We ran r2SCAN meta-GGA on the Li_i^{×} defect in CdSe4TeZn4 (Cm) (30-atom cell) and found that its greatest distance moved by any host atom is 0.215 Å.
When the H_i^{×} defect in CoMnV6 (P4/mmm) (32-atom cell) is calculated with r2SCAN meta-GGA, the greatest distance moved by any host atom is 0.113 Å.
When the In_i^{×} defect in Al2InN4Y (P3m1) (under +3% of biaxial strain in the (0001) plane (on the ordered crystal's own axes), 32-atom cell) is calculated with DFT (PBEsol), the greatest distance moved by any host atom is 2.210 Å.
When a neutral native vanadium interstitial in BrCl5Rb2V (I4mm) (36-atom cell) is calculated with r2SCAN meta-GGA, the greatest distance moved by any host atom is 0.234 Å.
When the H_i^{×} defect in BaCuGa3 (I4mm) (25-atom cell) is calculated with r2SCAN meta-GGA, the greatest distance moved by any host atom is 0.551 Å.
We ran DFT (PBEsol) on the H_i^{×} defect in tristrontium diphosphide (Sr3P2) (P-3m1) (30-atom cell) and found that its greatest distance moved by any host atom is 0.325 Å.
We ran r2SCAN meta-GGA on the Bi_i^{×} defect in Bi2LaSn (P4/mmm) (32-atom cell) and found that its greatest distance moved by any host atom is 3.215 Å.
We ran r2SCAN meta-GGA on the Ni_Cu^{×} defect in Al4CuNi3 (Pmmm) (32-atom cell) and found that its greatest distance moved by any host atom is 0.035 Å.
When a neutral F interstitial in BiSF (Pnma) (24-atom cell) is calculated with r²SCAN+D3(BJ), the greatest distance moved by any host atom is 1.603 Å.
When the H_i^{×} defect in H2ILiSe (Pmma) (40-atom cell) is calculated with r2SCAN meta-GGA, the greatest distance moved by any host atom is 1.955 Å.
When the Cd_i^{×} defect in Cd2OS (P3m1) (36-atom cell) is calculated with r2SCAN meta-GGA, the greatest distance moved by any host atom is 0.382 Å.
When the H_i^{×} defect in CMo2Si2Sr (P4/mmm) (24-atom cell) is calculated with r2SCAN meta-GGA, the greatest distance moved by any host atom is 0.080 Å.
We ran r²SCAN+D3(BJ) on the S_i^{×} defect in Mo3S5Te3Zr (P3m1) (36-atom cell) and found that its greatest distance moved by any host atom is 1.444 Å.
When the Sb_i^{×} defect in B4InPSb4 (I-4) (30-atom cell) is calculated with r2SCAN meta-GGA, the greatest distance moved by any host atom is 1.785 Å.
We ran r2SCAN meta-GGA on the Co_i^{×} defect in Co2GePSr (I4mm) (25-atom cell) and found that its greatest distance moved by any host atom is 0.529 Å.
When the O_i^{×} defect in CsF6HgRb (P3m1) (27-atom cell) is calculated with r2SCAN meta-GGA, the greatest distance moved by any host atom is 0.566 Å.
We ran r2SCAN meta-GGA on the Ar_i^{×} defect in Cu3O4Sr (P4/mmm) (32-atom cell) and found that its greatest distance moved by any host atom is 0.701 Å.
We ran r2SCAN meta-GGA on a neutral Cu interstitial in CdHgTe2 (P3121) (36-atom cell) and found that its greatest distance moved by any host atom is 0.430 Å.
We ran r2SCAN meta-GGA on a neutral H interstitial in InAl6P4As3 (R3m) (42-atom cell) and found that its greatest distance moved by any host atom is 0.319 Å.
When a neutral H interstitial in GaAlSb2 (C222) (24-atom cell) is calculated with r2SCAN meta-GGA, the greatest distance moved by any host atom is 0.546 Å.
When the Al_i^{×} defect in Al12V (Im-3) (52-atom cell) is calculated with r2SCAN meta-GGA, the greatest distance moved by any host atom is 0.440 Å.
When the C_i^{×} defect in CuIn4 (C2/m) (30-atom cell) is calculated with r2SCAN meta-GGA, the greatest distance moved by any host atom is 0.862 Å.
We ran r2SCAN meta-GGA on the O_i^{×} defect in Co2Fe2Ni3Pt (Pmm2) (32-atom cell) and found that its greatest distance moved by any host atom is 0.203 Å.
We ran r2SCAN meta-GGA on the Al_Sn^{×} defect in Al2GeSnSr3 (Imm2) (35-atom cell) and found that its greatest distance moved by any host atom is 0.080 Å.
We ran r2SCAN meta-GGA on the Cu_i^{×} defect in Ag7Cu2 (R-3) (36-atom cell) and found that its greatest distance moved by any host atom is 1.312 Å.
When the V_Ga^{×} defect (site 1 of 5) in AlAsGa5N5 (Cm) (36-atom cell) is calculated with r2SCAN meta-GGA, the greatest distance moved by any host atom is 0.472 Å.
We ran r2SCAN meta-GGA on the S_i^{×} defect in ordered CdS0.875Se0.125 (R3m) (48-atom cell) (remark: doubtful: the cell, or its vacuum, may be too small for this result) and found that its greatest distance moved by any host atom is 1.115 Å.
We ran r2SCAN meta-GGA on the Se_i^{×} defect in La5Pb3Se (P6_3/mcm) (36-atom cell) and found that its greatest distance moved by any host atom is 1.171 Å.
When the H_i^{×} defect in CoFe4Mn3 (C2/m) (32-atom cell) is calculated with r2SCAN meta-GGA (remark: doubtful: the cell may not be fully relaxed), the greatest distance moved by any host atom is 0.189 Å.
When the F_i^{×} defect in AgF6RbSi (P312) (27-atom cell) is calculated with r2SCAN meta-GGA, the greatest distance moved by any host atom is 0.593 Å.
When the V_O^{×} defect (site 1 of 4) in CaO6PbTi2 (Amm2) (30-atom cell) is calculated with HSE06 hybrid DFT, the greatest distance moved by any host atom is 0.102 Å.
When a neutral O interstitial in Ta2NbN3 (P63/mmc) (48-atom cell) is calculated with r2SCAN meta-GGA, the greatest distance moved by any host atom is 0.735 Å.